Computed values

Cd6NiPtAu4 (I4/mmm) / optB88-vdW / enthalpy of formation: -0.17 eV atom⁻¹
Zr4CuC2N (R-3m) / LDA (remark: doubtful: it includes the strain energy of another functional's geometry) / enthalpy of formation: -1.05 eV atom⁻¹
Zn3Cd5Hg2Se2Te8 (Pm) / r²SCAN (remark: doubtful: it includes the strain energy of another functional's geometry) / enthalpy of formation: -0.49 eV atom⁻¹
Ca5Pd4Au (P4/mmm) / PET-OMAD-S (machine-learned potential) / enthalpy of formation: -0.64 eV atom⁻¹
Hf2W2C3Si (P63/mmc) / PBEsol / enthalpy of formation: -0.38 eV atom⁻¹
Mo2S2SeTe (C2/m) / r2SCAN+D3(BJ) / enthalpy of formation: -0.78 eV atom⁻¹
Ta2Mo3S10 (Cm), 2D slab, 1 layer / HSE06+D3(BJ) (remark: doubtful: it includes the strain energy of another functional's geometry) / enthalpy of formation: -0.99 eV atom⁻¹
Ti5In4 (I4/mmm) / mBEEF (remark: doubtful: it includes the strain energy of another functional's geometry) / enthalpy of formation: -0.19 eV atom⁻¹
Ag7AuAlGeSb (Cm) / r²SCAN / enthalpy of formation: 0.05 eV atom⁻¹
Sc3SiC (Pm-3m) / r²SCAN / enthalpy of formation: -0.83 eV atom⁻¹
Bi2O3 (bismuth sesquioxide) (Pbcn) / LDA (remark: doubtful: it includes the strain energy of another functional's geometry) / enthalpy of formation: -1.19 eV atom⁻¹; vs experiment: Bi2O3 (monoclinic, P21/c): formation enthalpy = -574 kJ/mol (298 K)
Pd6Cu6InSn2 (C2/m) / SOGGA (remark: doubtful: it includes the strain energy of another functional's geometry) / enthalpy of formation: -0.28 eV atom⁻¹